First-principles data

compound	symmetry	case	theory	hole mobility at 600 K (AMSET) [cm² V⁻¹ s⁻¹]	AMSET hole mobility along the second-best axis at 600 K [cm² V⁻¹ s⁻¹]	POP share of the total hole scattering rate at 600 K (pure crystal) [%]	inverse hole lifetime due to polar phonons in the impurity-free crystal at 600 K [per ps]	μh (p = 10¹⁹ cm⁻³, 600 K, AMSET) [cm² V⁻¹ s⁻¹]	AMSET electrical conductivity at 600 K for a hole concentration of 10¹⁹ cm⁻³ [S/cm]
CuZn2Au3Si2Te8	P-4	temperature: 600, bands: hse06, carriers: holes, doping: 19	AMSET without the carriers' screening of phonons (r2SCAN's bands fitted to HSE06's, with spin-orbit coupling)	57	55	95	57.8	49	78
LuWB4	Pbam	temperature: 600, bands: hse06, carriers: holes, doping: 19	AMSET without the carriers' screening of phonons (r2SCAN's bands fitted to HSE06's, with spin-orbit coupling)	169	71	91	19.9	140	234